Calculations on Ni2Te (nickel telluride) [P4/nmm, #129] with DFT-r2SCAN yield an average volume per atom of 14.7 A^3/atom.